CrAu8 [I4/mmm]
functional: MACE-MPA-0 (machine-learned potential)
Voigt–Reuss–Hill shear modulus: 24.26 GPa
isotropic Young's modulus in the Voigt–Reuss–Hill (VRH) scheme: 68.67 GPa
single-crystal elastic constant C11: 172.5 GPa
single-crystal elastic constant C12: 109.0 GPa
single-crystal elastic constant C13: 125.2 GPa
single-crystal elastic constant C33: 152.9 GPa

WIn2OF5 [I4mm]
functional: DFT (PBEsol)
remark: doubtful: the average over energy may be far from the value at the Fermi level itself, and can even change the other way
DOS within ~0.2 eV of E_F: 0.601 states/eV per atom

TiZnGa [P63/mmc]
functional: DFT (PBEsol)
atomic volume: 15 Å3/atom

Hf2CoIn [P4/mmm], no spin
functional: DFT (PBEsol)
atomic volume: 18 Å3/atom

AgSbSe [Pnma], -1.6% uniaxial strain along [001]
functional: r2SCAN meta-GGA
total energy per atom referenced to zero strain: 0.575 meV/atom
uniaxial stress σ (positive in tension): -0.388 GPa

Cu2CdSnTe4 [Aem2]
functional: r2SCAN meta-GGA
unit-cell parameter a: 8.878 Å
lattice parameter b: 8.858 Å
lattice constant c: 12.38 Å
density: 5.925 g/cm3
average nearest-neighbor distance: 2.621 Å
measured: Cu2CdSnTe4 (monoclinic): density = 6.14 g/cm³

Sc6Bi2SbS3 [C2/m], on the lattice of Sc6Bi2SbSe3
functional: N12
DOS within ~0.4 eV of E_F: 0.566 states/eV per atom

C7H6P2 [P2_1]
functional: GW (G0W0@PBEsol)
computed smallest direct gap: 4.223 eV

CdScSbS [R3m]
functional: DFT (PBEsol)
remark: doubtful: the gap is so narrow that the bands may be inverted
hole eff. mass (directional harmonic avg.): 1.133 mₑ

CoIr2PdGe4 [Pm]
functional: DFT (PBEsol)
Ir-site bond length averaged over the 10 nearest neighbours: 2.674 Å

K2TiN2 [P-3m1], -1.2% biaxial strain in the (0001) plane
functional: HSE06 hybrid DFT
atomic volume: 18 Å3/atom

Ag6ZnGa [P-6m2], at 3 GPa
functional: r2SCAN meta-GGA
atomic volume: 16 Å3/atom

B2Al2NP3 [P3m1]
functional: r2SCAN meta-GGA
atomic volume: 13 Å3/atom

Cu4Sb4Se3STe4 [Pm], -2% biaxial strain in the (001) plane
functional: rev-vdW-DF2
computed smallest direct gap: 0.343 eV

CaPdSn [P2_1/c]
functional: MS0
remark: doubtful: it includes the strain energy of another functional's geometry
ΔH_f: -0.8 eV/atom

SnS [P21/m]
functional: MACE-MPA-0 (machine-learned potential)
remark: doubtful: it includes the strain energy of another functional's geometry
ΔH_f: -0.4 eV/atom
measured: SnS (Pnma): formation enthalpy = -100 kJ/mol (298 K)